Computed values

At the r2SCAN on r2SCAN+rVV10 geometries level, a substrate-free ZrO$_{2}$ film with a thickness of 8 cation layers, cut parallel to the (011) plane of the polar Pca21 crystal (c as the polar axis, unpassivated, surface polarity assigned as cleaved) (remark: not checked against measurements; the film left that phase as it relaxed, and what it became depends on the search) shows a surface excess energy per unit area relative to the parent crystal, averaged over both sides of 1.299 J m⁻², an E − E(bulk monoclinic P21/c) of 433.5 meV per cation and a ΔE$_{vac}$ (P+ surface minus P− surface) of 0.00 eV.
At the PBEsol on r2SCAN+rVV10 geometries level, a free-standing (111) film of 2 cation layers cut from polar orthorhombic (Pca21) Hf0.5Zr0.5O2 (polar axis c, Hf and Zr in alternate planes, bare) (remark: not checked against measurements; includes the effect of the field from its faces' net charge) shows a surface excess energy per unit area relative to the parent crystal, averaged over both sides of 1.237 J m⁻² and an E − E(bulk monoclinic P21/c) of 931.1 meV per cation.